Calculated properties

vdW-DF3-opt1 predicts that CdHg2Te3 in P3m1 has a calculated HOMO-LUMO gap of 0.000 eV.
GGA-PBEsol gives a (001) slab of BaAsF in Cmcm (6.5 Å film) a work function Φ of 3.34 eV.
SOGGA predicts that a (010) slab of intermetallic Fe5PtPdNi3 in Amm2 (3.6 Å film) has a density of electronic states g(E) within roughly 0.2 eV on either side of the Fermi level of 0.958 states/eV per atom and a maximum local spin moment of 2.992 μB.
r²SCAN predicts that a neutral Zn-on-Au antisite defect (site 5 of 5) in intermetallic Au12AgZn3 in P4/mmm (32-atom cell, from the pure elements) (remark: doubtful) has a ΔEf of -0.17 eV.